{"compound": "Ga2AlN3", "space_group": "#156", "system": "under biaxial strain of +3% in the (0001) plane", "method": "PET-MAD-S 1.6 (machine-learned potential)", "E_strain [meV atom⁻¹]": 27.63, "⟨σ∥⟩ (tension positive) [GPa]": 12.71}
{"compound": "HfZrNbN3", "space_group": "#107", "system": "under biaxial strain of +2% in the (110) plane", "method": "r²SCAN", "E_strain [meV atom⁻¹]": 17.01, "⟨σ∥⟩ (tension positive) [GPa]": 11.61}
{"compound": "Fe3Co2Ni", "space_group": "#123", "system": "under biaxial strain of -2.4% in the (001) plane", "method": "PET-OMat-S (machine-learned potential)", "E_strain [meV atom⁻¹]": 2.199, "⟨σ∥⟩ (tension positive) [GPa]": -0.741}
{"compound": "CdHgZn2Se4", "space_group": "P3m1", "system": "+3% biaxial strain in the (0001) plane, other dimensions held", "method": "PBEsol", "E_strain [meV atom⁻¹]": 15.58, "⟨σ∥⟩ (tension positive) [GPa]": 3.233}